Nb4ZnSnC2 (11-20) [P-6m2], t_film = 7.9 Å by r2SCAN => N(E) within ~0.2 eV of EF 0.609 states/eV per atom
BaPt2Zn2 [I4/mmm] by PBEsol => N(E) within ~0.2 eV of EF 0.389 states/eV per atom, Hill-averaged shear modulus GH 26.20 GPa, Young's modulus E in the Hill approximation 71.92 GPa, elastic constant C11 123.2 GPa, elastic constant C12 62.61 GPa, elastic constant C13 88.85 GPa
Sc2CuS (110) [Cmcm], t_film = 10.5 Å by r2SCAN => N(E) within ~0.2 eV of EF 0.672 states/eV per atom
V8AlGe2 [C2/m], (001) surface, 11.2 Å film by r2SCAN (remark: doubtful) => N(E) within ~0.2 eV of EF 0.635 states/eV per atom, maximum atom-resolved spin moment 2.373 Bohr magnetons
body-centered cubic Ta (311), t_film = 3.5 Å by r2SCAN => N(E) within ~0.2 eV of EF 1.421 states/eV per atom
ZrTiN2 (001) [I41/amd], t_film = 6.6 Å by r2SCAN => N(E) within ~0.2 eV of EF 0.435 states/eV per atom
Fe6Co (11-20) [R-3], t_film = 15.7 Å by PBEsol => N(E) within ~0.2 eV of EF 0.936 states/eV per atom, spin polarization P close to the Fermi level 5.09 %, maximum atom-resolved spin moment 2.741 Bohr magnetons
Ir2PdSi2 (100) [P4/mbm], t_film = 10.5 Å by r2SCAN => N(E) within ~0.2 eV of EF 0.433 states/eV per atom